Calculated properties

SiO2 on 4H-SiC(1-100), O atom (bonded to 2 Si at 1.61 to 1.62 Å with an angle of 147°; 6.0 Å into the amorphous SiO2 from the interface) in a stack
functional: r²SCAN ΔSCF on HSE06 geometries
remark: atoms' shifts narrowly missed their lab check; one small model of the interface
core-level O 1s binding-energy shift (relative to the mean line inside the amorphous SiO2): 0.04 eV

monoclinic Ga2O3, substitutional Ba impurity at the Ga site (Ba_Ga), Wyckoff position 4i, 4-fold coordinated by O at 1.85 Å on average, chemical potentials chosen to minimize the formation energy, μ_Ba = -5.81 eV and μ_Ga = -3.57 eV referenced to the elements
functional: r²SCAN with HSE06 band edges + a polaron self-interaction correction
remark: not converged with the cell's size; not checked against measurements
formation energy with Fermi level at valence band top (charge 0): 5.78 eV

amorphous mixed oxide of indium, gallium and zinc in the atomic proportions 1:2:1, O atom (bonded to 1 In and 3 Zn at 1.94 to 2.15 Å), defect-free, melt-quenched sample 3
functional: HSE06 on r²SCAN geometries
remark: such values missed their lab check; a learned potential made the glass
quadrupole coupling C_Q of ¹⁷O: -1.60 MHz

reaction Mo(CH2CHCH2)Cp(CO)2* → Mo(CH2CHCH)Cp(CO)2* + H* on Mo(110) precovered with 1.7 (Cp) per nm², lateral cell area: 1.75 nm²
functional: optB88-vdW//rev-vdW-DF2
remark: the same calculation in rev-vdW-DF2 missed its lab check on clean surfaces' barriers; no saddle, as the path falls straight to the products
energy of the proposed path's top relative to the gas-phase reactant: -4.63 eV

amorphous InGaZnO4 bearing 6.9 OH groups per square nanometer, surface Ga atom (bonded to 3 O, and to Cl of the adsorbate; 1.1 Å below the adsorbate-free surface's top heavy atom) beside reacted MoO2Cl2 (split into ClMoO2 (on O) and Cl (on Ga)), coverage 0.86 × 10¹⁴ cm⁻²
functional: HSE06 ΔSCF on r²SCAN+rVV10 geometries
remark: its lab check passed, but had no case like this; one small patch, and a learned potential made the glass; the surface is metastable, as it has a lower form; its calibration, in a metal, may not carry over; other products may be lower
core-level Ga 2p3/2 binding energy (from the vacuum level of the adsorbate-free surface, calibrated to one measured line): 1122.68 eV

the reaction CoI2* → CoI* + I* on Si-terminated CoSi2(111)
functional: rev-vdW-DF2
remark: this method puts whole depositions too far uphill
reaction energy (each species adsorbed separately): -0.04 eV

silicon (100) surface in the 2×1 reconstruction with one chlorine atom bonded to each dimer atom, Al atom (in CH3AlCl; bonded to C and Cl, and to Cl of the surface) of reacted AlMe2Cl (split into CH3AlCl2 (with Cl from the slab, with no bond to the surface) and CH3 (on Si)), coverage 0.85 × 10¹⁴ cm⁻²
functional: HSE06 ΔSCF on r²SCAN+rVV10 geometries
remark: its lab check passed, but had no case like this; its calibration, in a metal, may not carry over; other products may be lower
core-level Al 2p3/2 binding energy (from the vacuum level of the adsorbate-free surface, calibrated to one measured line): 80.32 eV

elementary step BH2OCH(CH2N(CH3)2)(CH3)* → BH2* + dmap* over Ni(111), dmap: 1-dimethylamino-2-propoxide
functional: harmonic transition-state theory on r²SCAN+rVV10//rev-vdW-DF2
remark: the same calculation in rev-vdW-DF2 missed its lab check on barriers
log10 of the forward rate constant in s⁻¹ (200 °C): 3.3
log10 of the forward rate constant in s⁻¹ (300 °C): 4.9
log10 of the forward rate constant in s⁻¹ (400 °C): 6.1
log10 of the backward rate constant in s⁻¹ (300 °C, per site at unit coverages): 6.1
log10 of the reaction probability per collision from the gas (300 °C): 0.0

conversion of MoF2* and H* to MoF* and HF* on the mixed Mo–N termination of β-Mo2N(001)
functional: r²SCAN+rVV10//rev-vdW-DF2
remark: the same calculation in rev-vdW-DF2 missed its lab check
activation barrier from the separately adsorbed reactants: 2.03 eV

Mo(CO)6 adsorbed on the Si-terminated (10-11) surface of hexagonal MoSi2
functional: rev-vdW-DF2
remark: this method missed its lab check
adsorption energy (negative if bound): -0.40 eV
formation energy (against Mo(s), CH4(g), H2O(g) and H2(g)): 11.03 eV

reaction Al(CH3)2Cl(g) + SiH4(g) → Al(SiH3)(CH3)Cl(g) + CH4(g)
functional: PW6B95-D3(BJ)//ωB97X-D3(BJ)
remark: not checked against measurements
activation enthalpy at 298 K (from separated reactants, singlet path): 135.1 kJ/mol

single Zr atom on freestanding 1T-SnS2 monolayer with one S vacancy in the top S layer
functional: RPBE on r²SCAN+rVV10 geometries
remark: not checked against measurements; may not be converged; a trap on the path costs more to leave; from below, a trap on the path costs more to leave; the highest hop lies on one face, not in the crossing
barrier to pass through the sheet from where it lands (from above): 0.50 eV
barrier to pass through the sheet from where it lands (from below): 1.27 eV

an antiparallel bilayer of HfSe2 in AbC AcB stacking, under a vertical pressure of 4 GPa, sites lettered from the bottom, anions in capitals
functional: DFT (LDA)
remark: not checked against measurements
interlayer spacing between the facing atomic planes: 2.661 Å
electrostatic potential step (vacuum above minus below): 134.8 mV
interlayer shear mode of rigid layers: 19.6 cm-1
interlayer breathing mode of rigid layers: 47.7 cm-1
mean electrostatic potential at the upper layer's atoms minus the lower's: 105.0 mV

interstitially incorporated Na in amorphous Y2Si2O7, defect charge +1, ensemble average over cells
functional: r²SCAN+rVV10 on r²SCAN geometries
remark: not checked against measurements; a learned potential made the glass; a lower path may be missing
barrier to migrate 10 Å from its lowest site: 2.66 eV

dissociation of RuOCl4 into RuOCl3 and Cl in the gas phase
functional: CCSD(T)//ωB97X-D3(BJ)
remark: not checked against measurements; some of this molecule's thresholds have a large triples correction
bond dissociation energy at 0 K: 1.64 eV

P42/nmc-phase Hf0.5Zr0.5O2 (tetragonal), lattice-matched to the polar phase's (011) plane under -2% biaxial strain, own minimum-energy orientation, cation disorder from a single Hf16Zr16O64 SQS
functional: r²SCAN+rVV10
remark: not checked against measurements
mean optical permittivity: 4.96

4H-SiC, complex of a substitutional P impurity at the C site and a N interstitial defect (P_C–N_i), lowest formation energy configuration for each q
functional: DFT-HSE06
remark: not checked against measurements
change in formation energy at a hydrostatic volume change of -1.5% (charge 0): 470 meV
change in formation energy at a hydrostatic volume change of +1.5% (charge 0): -458 meV
change in formation energy at -2% biaxial strain in the (001) plane (charge 0): 1312 meV
change in formation energy at +2% biaxial strain in the (001) plane (charge 0): -1378 meV
change in formation energy at -1% strain under uniaxial stress along [100] in the most favourable orientation (charge 0): 132 meV
change in formation energy at +1% strain under uniaxial stress along [100] in the most favourable orientation (charge 0): -351 meV

aluminum nitride (AlN), complex of a substitutional B impurity at the Al site and a substitutional O impurity at the N site (B_Al–O_N), charge +1, Cs symmetry, local vibrational mode: the highest of 2
functional: HSE06 at r²SCAN's lattice
harmonic wavenumber: 983 cm-1

the Σ39 (111) twist grain boundary in fcc Rh
functional: LAK + Landauer transport
remark: the same calculation in r2SCAN missed its lab check
specific resistance: 0.289 fΩ m²
mean electron reflection probability: 39.2 %
Landauer conductance per area: 1.357 ×10¹⁵ S/m²

alpha-quartz SiO2 in P3221, As on Si's site next to Hf on Si's site, charge +1, atom: O with 1 As at 1.67 Å and 1 Hf at 1.99 Å, 1.7 Å from the defect
functional: r²SCAN ΔSCF
remark: such values missed their lab check
core-level O 1s binding-energy shift (relative to the perfect crystal): 1.28 eV
initial-state part of the O 1s shift (relative to the perfect crystal): 2.13 eV
final-state (screening) part of the O 1s shift (relative to the perfect crystal): -0.85 eV

gaseous Fe(NO), name: nitrosyliron
functional: binary-encounter-Bethe (BEB) theory on Hartree-Fock orbitals with an ωB97M-V threshold
remark: not checked against measurements; its ionization threshold is unsure; Hartree-Fock's electronic state may differ from DFT's; a ground state's spin is unsure; spin-contaminated
total electron-impact ionization cross section at 50 eV: 5.99 Å²
total electron-impact ionization cross section at 70 eV: 6.36 Å²
total electron-impact ionization cross section at 100 eV: 6.35 Å²
total electron-impact ionization cross section at 200 eV: 5.42 Å²
total electron-impact ionization cross section at 500 eV: 3.48 Å²
total electron-impact ionization cross section at 1000 eV: 2.20 Å²

restructured surface of fluorine-containing amorphous HfO2 following uptake of 0.8 HF per nm², A = 1.20 nm² per surface cell
functional: r²SCAN+rVV10
remark: one patch of a glass that a learned potential made
number of broken back bonds in the cell: 0.0

2H-WSe2, N interstitial defect (N_i), dopant-favourable growth limit, μ_N − μ_N(elemental) = -1.03 eV
functional: r²SCAN+rVV10 with HSE06 band edges
remark: not converged with the cell's size; a lower state may be missing; not checked against measurements
formation energy with Fermi level at valence band top (charge +1): 3.32 eV

one titanium atom on an unsupported 1T-PtS2 monolayer with two sulfur vacancies, one on each side, at the closest possible distance
functional: HSE06+rVV10 on r²SCAN+rVV10 geometries
remark: the same calculation in r2SCAN+rVV10 missed its lab check; may not be converged; the empty opening is metastable
energy relative to the free atom (at the transition state for passing through): -5.55 eV

antipolar orthorhombic Pbca ZrO2 with a silicon cation fraction of 6.25%, lattice-matched to the polar phase's (111) plane under +1% biaxial strain, own minimum-energy orientation, cation disorder from a single Zr30Si2O64 SQS
functional: r²SCAN+rVV10
effective coordination number of Si: 4.3
mean bond length of Si: 1.724 Å
effective coordination number of Zr: 6.7
mean bond length of Zr: 2.154 Å
effective coordination number of O: 3.1
mean bond length of O: 2.098 Å

amorphous indium gallium oxide with an atomic In:Ga ratio of 1:5, Ga atom (neighbours O at 1.92, 1.95, 1.97, 1.99, 2.10 and 2.32 Å; nearest metal Ga at 3.13 Å), defect-free, melt-quenched sample 2
functional: DFT-r2SCAN
remark: not checked against measurements; a learned potential made the glass
initial-state Ga 1s binding-energy shift (relative to its element's mean in the defect-free film): 0.30 eV

reaction Ru(acac)2(CO)2* → Ru(acac)(CO)2* + acac* on Ru(0001) precovered with 5.7 NH per nm², 1.59 nm² cell, acac: acetylacetonate
functional: rev-vdW-DF2
remark: DFT didn't follow the whole path
Ru-O distance in the transition state (breaking bond): 2.46 Å
magnitude of the transition state's imaginary frequency (rigid slab): 32 cm-1
net Bader charge on the adsorbate in the transition state: -1.37 e
zero-point correction to the forward barrier: -0.04 eV

YAG (Y3Al5O12) in Ia-3d, Cl on O's site
functional: DD-RSH-CAM
remark: a lower state may be missing; a charge may not be stable; this method missed its lab check on levels
emission width at 300 K (hole capture at charge 0): 0.66 eV

the gas-phase dissociative electron attachment e⁻ + BN → N + B⁻, parent molecule: boron mononitride
functional: PBE0-D3(BJ)//ωB97X-D3(BJ)
remark: not checked against measurements
thermochemical threshold energy at 0 K: 4.25 eV

amorphous mixed oxide of indium, gallium and zinc in the atomic proportions 10:1:1, In atom (neighbours O at 2.08, 2.14, 2.16, 2.24, 2.26 and 2.29 Å; nearest metal Ga at 2.99 Å; 2.6 Å from the defect) at interstitial H (charge +1; as a hydroxyl; nearest metals In at 2.6 Å, In at 2.7 Å, In at 2.7 Å, Ga at 2.9 Å and In at 3.0 Å)
functional: r²SCAN ΔSCF
remark: not checked against measurements; a learned potential made the glass; without the cell's charged background, about 0.2 eV higher per unit of positive charge
core-level In 3d binding-energy shift (relative to its element's mean in the defect-free film): 0.35 eV

H-covered, 2×2-reconstructed GaP(001) surface, reaction Al(CH3)3(g) + H* → Al(CH3)2* + CH4(g) (exchange with a surface group; the molecule's C atom bonds to the surface group's H atom, and the rest of the molecule stays on the surface) at a surface P atom, a single H on every dimer, surface cell of 1.18 nm²
functional: ωB97M-V//r²SCAN+rVV10
remark: not checked against measurements
activation barrier (from the adsorbed state): 1.14 eV
transition-state energy (relative to the separated reactants): 0.08 eV
reverse barrier (from the adsorbed products): 1.19 eV

amorphous In-Ga-Zn oxide (In:Ga:Zn = 1:1:4), Zn atom (bonded to 4 O; 3.17 Å from the defect) at an O vacancy holding one H (charge -1; as H on metal; the missing O was bonded to 4 Zn; nearest metals Zn at 1.1 Å, Zn at 1.6 Å, Zn at 2.2 Å, Zn at 3.2 Å and Zn at 3.3 Å)
functional: DFT-r2SCAN
remark: not checked against measurements; a learned potential made the glass; metals trap two of the electrons, and in HSE06 such forms are almost never as stable as charge +1; includes a lasting rearrangement of the glass; without the cell's charged background, about 0.2 eV higher per unit of positive charge; with the core hole its sign may differ
initial-state Zn 1s binding-energy shift (relative to its element's mean in the defect-free film): -0.11 eV
initial-state Zn 1s binding-energy shift (relative to the same atom without the defect): -0.10 eV